First-principles data

Q: What does PBE give for Hf7NbC4 (R3m)?
A: The volume is 16.3 Å3/atom.